First-principles data

According to transition-state theory with Eckart tunneling on PW6B95-D3(BJ)//ωB97X-D3(BJ), the homogeneous gas reaction in which B(CH<sub>3</sub>)<sub>3</sub> and GeH<sub>4</sub> swap ligands to yield BH(CH<sub>3</sub>)<sub>2</sub> and GeH<sub>3</sub>CH<sub>3</sub> (remark: not checked against measurements) has a log10 of the bimolecular rate constant in cm³/(molecule·s) at 100 °C (high-pressure limit) of -33.6, a log10 of the bimolecular rate constant in cm³/(molecule·s) at 200 °C (high-pressure limit) of -29.4, a log10 of the bimolecular rate constant in cm³/(molecule·s) at 300 °C (high-pressure limit) of -26.6 and a log10 of the bimolecular rate constant in cm³/(molecule·s) at 400 °C (high-pressure limit) of -24.7.

According to HSE06 on r2SCAN geometries, a Zn atom (bonded to 4 O at 1.96 to 2.04 Å) in amorphous phase of In-Ga-Zn-O with 2:1:3 cation stoichiometry (quenched, defect-free, sample ID 4) (remark: such values missed their lab check; a learned potential made the glass) has a QCC C_Q for Zn-67 of 16.9 MHz.

At the RPBE//rev-vdW-DF2 level, the reaction CH3OH* → CH2OH* + H* on Ru(10-15) precovered with 8.9 O per nm² (1.35 nm² cell) (remark: the layer rearranges into a higher form than its reference, and a lower one may exist; the search may have missed a lower arrangement of the layer) shows a transition-state energy relative to the adsorbed reactant of 0.95 eV, a reverse barrier height, E<sub>b</sub>,rev, from products at infinite separation on the surface of 0.16 eV and an E<sub>TS</sub>(covered) − E<sub>TS</sub>(clean), both relative to the gas phase of 0.36 eV.

At the r²SCAN level, S trapped at a vacancy of Sc in ScAl (Pm-3m) (S next to 7 Sc and 3 Al, one Al atom moved from its own site to a site of Sc) (remark: rough, from a coarse k-mesh) shows a trace of the relaxation volume tensor of -3.7 Å³.

At the r²SCAN level, substitutional Sb on the Si site at the NiSi<sub>2</sub>(111)/3C-SiC(111) coincidence interface (both sides Si-terminated) (interfacial solute density of one atom per 1.13 nm², 9:13 surface cells in coincidence at 13.9°, SiC side strained by 2.9% and 2.9%) (remark: this method missed its lab check; an idealized interface, with no sites tried inside the SiC; the conductor would break within itself first; includes a transfer of charge that parted faces wouldn't have) shows a Rice-Wang strengthening energy per solute atom (positive = strengthening, negative = embrittling), solute remaining on the SiC surface of -2.65 eV and a ΔW<sub>sep</sub> (solute on the SiC fracture surface) of -0.38 J/m^2.

At the binary-encounter-Bethe (BEB) theory on Hartree-Fock orbitals with an ωB97M-V threshold level, gaseous SbCl3(OMe2) (name: trichloro(dimethyl ether)antimony) (remark: this method missed its lab check) shows a peak electron-impact total ionization cross section (TICS) of 20.0 Å².

According to HSE06-D3(BJ)//r2SCAN+rVV10, the reaction Mg-O-H* + Sn(NMe2)4 → Mg-O-Sn(NMe2)3* + HNMe2 (next cycle's ligand exchange; following O-H* + MgCp2 → O-Mg(C5H5)* + CpH and then O-Mg(C5H5)* + H2O → O-Mg(OH)* + CpH; the grafted Mg is bonded to two O and one OH of the surface) on OH-terminated α-cristobalite SiO<sub>2</sub>(101) with 4.9 OH nm⁻² as single silanols (cell area 1.63 nm²) (remark: not checked against measurements; the reference surface relaxed to a lower form; the starting fragment isn't quite the equation's) has a reaction energy from separated reactants to separated products of -1.48 eV, a ΔE (separated reactants → adsorbed products, before desorption) of -2.44 eV and an energy of desorption of the volatile reaction product of 0.96 eV.

At the HSE06 on r2SCAN geometries level, an interstitial cobalt impurity in amorphous hydrogenated silicon-rich nitride (SiN:H, 13% H) (average of the lowest-energy sites of the cells) (remark: not checked against measurements; the glass is a bond-switching model; this method may prefer other sites) shows a donor level (0/+) above E<sub>v</sub> of 1.46 eV and an acceptor level (−/0) above E<sub>v</sub> of 1.59 eV.

According to HSE06, a F–Ti defect pair (F<sub>O</sub>–Ti<sub>Hf</sub>) in hafnon (HfSiO<sub>4</sub>) (charge 0, spin 1/2, about Cs symmetry, nucleus: O with 1 Si at 1.63 Å, 1 Ti at 2.11 Å and 1 Hf at 2.25 Å, 2.11 Å from the atom with the most spin, mean of 2 alike) has an isotropic ¹⁷O hyperfine constant A<sub>iso</sub> of 4.40 MHz, an anisotropic ¹⁷O hyperfine coupling constant b (A∥ = a + 2b) of -0.44 MHz, an integrated spin magnetization in the atom's Voronoi volume of 0.001 electrons, a site-projected net spin of s character (PAW sphere) of -0.001 electrons and a p-projected spin magnetization within the atom's PAW sphere of -0.004 electrons.

According to HSE06, C incorporated on the O sublattice in monoclinic Ga<sub>2</sub>O<sub>3</sub> (charge -1, spin 1/2, on the O site with 3 Ga at a mean 1.87 Å, about Cs symmetry, nucleus: Ga with 6 O at 1.94 to 2.12 Å, 3.43 Å from the atom with the most spin) has a ⁶⁹Ga quadrupolar coupling constant C<sub>Q</sub> of 13.6 MHz, an asymmetry parameter of the electric-field-gradient (EFG) tensor of 0.48, an integrated spin magnetization in the atom's Voronoi volume of 0.000 electrons and a p-projected spin magnetization within the atom's PAW sphere of -0.001 electrons.

At the PBEsol on r2SCAN geometries level, K_i in amorphous Ru<sub>80</sub>P<sub>20</sub> (initially placed in the largest voids and relaxed, averaged over sites) (remark: not checked against measurements; a learned potential made the glass; a lower path may be missing) shows a transition-state solution energy for the easiest hop, relative to bulk potassium of 6.12 eV.

At the HSE06 level, interstitial O in rhombohedral Bi2Te3 (R-3m) (remark: a lower state may be missing; spin-orbit coupling matters here, and is left out; a charge may not be stable; this method missed its lab check) shows a transition level (2−/0) above E<sub>v</sub> of 0.56 eV and a transition level (2−/0) below E<sub>c</sub> of 0.30 eV.

At the harmonic transition-state theory on optB88-vdW//rev-vdW-DF2 level, the decomposition of adsorbed Al(CH<sub>3</sub>)<sub>2</sub>Cl to adsorbed Al(CH<sub>3</sub>)<sub>2</sub> and adsorbed Cl on aluminum-terminated θ-CuAl<sub>2</sub>(001) with 6.8 preadsorbed iodine atoms per square nanometer (supercell area of 1.46 nm²) (remark: the same calculation in rev-vdW-DF2 missed its lab check on clean surfaces' barriers; the saddle has no imaginary mode on a rigid slab; the surface itself rearranges; may be too fast, as any rise to the separated fragments isn't counted) shows a log₁₀ of the forward rate constant k<sub>f</sub> (s⁻¹) at 200 °C of 3.9, a log₁₀ of the forward rate constant k<sub>f</sub> (s⁻¹) at 300 °C of 5.2 and a log₁₀ of the forward rate constant k<sub>f</sub> (s⁻¹) at 400 °C of 6.1.

According to PBEsol on HSE06 geometries, a Ge–Te defect pair (Ge<sub>Si</sub>–Te<sub>Si</sub>) in diamond cubic Si (Fd-3m, cubic) (charge +1, spin 1/2, about C3v symmetry, nucleus: Si with 4 Si at 2.36 Å, 4.47 Å from the atom with the most spin, mean of 3 alike) (remark: probably depends on the cell's size; sensitive to the k-mesh) has an integrated spin magnetization in the atom's Voronoi volume of 0.002 electrons.

At the LAK on r2SCAN geometries level, an O atom (bonded to 1 In, 1 Ga and 1 Zn; 3.14 Å from the defect) at interstitial H (charge -1; as a hydroxyl; nearest metals Ga at 2.4 Å, Ga at 2.5 Å, In at 3.1 Å, Ga at 3.3 Å and Ga at 3.3 Å) in amorphous phase of In-Ga-Zn-O with 1:2:1 cation stoichiometry (remark: such values missed their lab check; a learned potential made the glass; metals trap two of the electrons, and in HSE06 such forms are almost never as stable as charge +1; includes a lasting rearrangement of the glass) shows an electric quadrupole coupling constant C_Q of the O-17 nucleus of 5.07 MHz.

At the HSE06 on r2SCAN geometries level, an O atom (bonded to 3 In and 1 Ga; 3.10 Å from the defect) at an O vacancy holding one H (charge +1; as H on metal; the missing O was bonded to 2 In and 1 Ga; nearest metals In at 2.0 Å, Ga at 2.0 Å, In at 2.1 Å, Ga at 3.2 Å and Zn at 3.6 Å) in amorphous phase of In-Ga-Zn-O with 2:1:2 cation stoichiometry (remark: such values missed their lab check; a learned potential made the glass; includes a lasting rearrangement of the glass) shows an electric quadrupole coupling constant C_Q of the O-17 nucleus of 2.95 MHz.

At the PBEsol ΔSCF on r2SCAN geometries level, a B–Sn defect pair (B<sub>Ga</sub>–Sn<sub>Ga</sub>) in cubic GaAs (charge +1, atom: As with 1 B at 2.17 Å, 2 Ga at 2.51 Å and 1 Sn at 2.63 Å, 2.2 Å from the defect) (remark: such values missed their lab check; one k-point can split like atoms by about 0.3 eV) shows an As 3d core-level shift (CLS) referenced to the ideal bulk crystal of 0.63 eV.

According to HSE06 on r2SCAN+rVV10 geometries, P21/c Hf<sub>0.75</sub>Zr<sub>0.25</sub>O<sub>2</sub> with 3.12% of the cations replaced by Ba, charge-balanced by O vacancies at 1.56% site concentration (zero stress, one Hf<sub>23</sub>Zr<sub>8</sub>BaO<sub>63</sub> special quasirandom structure (SQS)) (remark: not checked against measurements) has a calculated energy band gap (counting any defect levels) of 5.43 eV.

At the r2SCAN-D4//ωB97X-D3(BJ) level, the gas-phase dissociative ionization e⁻ + Pt(CO)2(py) → Pt(CO)(py)⁺ + CO + 2 e⁻ (py: pyridine) (remark: not checked against measurements) shows a 0 K thermochemical limit for the reaction of 8.60 eV.

At the ωB97M-V/SMD//B3LYP-D4 level, the aqueous-phase hydrolysis of the Zr-O linkage by H<sub>3</sub>O⁺ in the Zr(OH)<sub>3</sub>-OZr(OH)<sub>3</sub> cluster representing ZrO<sub>2</sub> (4 more waters included explicitly, 1 mol dm⁻³ etchant, proceeds by hydrolysis) (remark: this method missed its lab check; the metal has fewer neighbors than in many solids, so may react far more easily than its film; the metal may hold too few waters; ωB97M-V's barriers on metals are below measured ones; forms with a further bridge, which can be much lower, were left out) shows a gas-phase electronic contribution to ΔG‡ at 25 °C of 98.2 kJ mol⁻¹, a continuum solvation contribution to the Gibbs energy of activation at 25 °C of -41.2 kJ mol⁻¹, a ΔZPVE term in ΔG‡ (25 °C) of -3.3 kJ mol⁻¹, a thermal enthalpy contribution to ΔG‡ at 25 °C of -2.2 kJ mol⁻¹ and a ΔG‡ − ΔH‡ at 25 °C (entropic term, −TΔS‡) of 3.7 kJ mol⁻¹.

At the r2SCAN+rVV10 level, the reaction B-O + H2S → B-SH + H-O of one molecule with one B-O bond in borophosphosilicate glass with three B and two P to 14 Si (modelled as Si28B6P4O75) (at one 1.36 Å bond picked as typical, with the attacked B bonded to 3 O, and the leaving O to 1 B and 1 Si at an angle of 137° to the bond, at the transition state) (remark: the glass is a bond-switching model; the attacked bond doesn't fully break) shows a q<sub>Bader</sub>(attacked B) of 2.33 e, a leaving O Bader charge of -1.54 e, a Bader charge of the molecule-derived S of -0.40 e and a net Bader charge on the transferring H of 0.52 e.

According to HISS, a regular Si-Ge bond near the interface of SiO2 on Ge(001) (0.2 Å into the amorphous SiO2 from interface 2, total charge 0, reaction: Si-Ge + HF → Si-F + H-Ge) (remark: one path at one site in one model; an end point may not be fully relaxed; more than one step, with one saddle converged; not checked against measurements) has an activation energy of the reverse reaction of 2.01 eV.

According to HSE06-D3(BJ) on r2SCAN+rVV10 geometries, one O atom on free-standing graphene with a four-atom hole (one C and its three neighbours) whose 6 rim atoms each carry one H (remark: barely checked against measurements) has an energy released on binding the free atom at its most stable site of 4.55 eV, an energy relative to ½ O<sub>2</sub>, at its deepest site of -1.87 eV and an energy of the most stable site referenced to the pristine-sheet adatom of -2.95 eV.

At the HSE06 level, Pd incorporated on the Ga sublattice in zinc blende GaP (F-43m, cubic) (μ<sub>tot</sub>(q = +1) = 2 μB, μ<sub>tot</sub>(q = 0) = 3 μB) (remark: the spin is unsure; such energies were too low in their lab check) shows an E<sub>em</sub>^vert (e⁻ capture, initial q = +1) of 1.99 eV, a vertical defect-to-conduction-band transition energy, initial charge 0 of 2.21 eV and a vertical photoionisation energy for hole release from charge state +1 of 0.27 eV.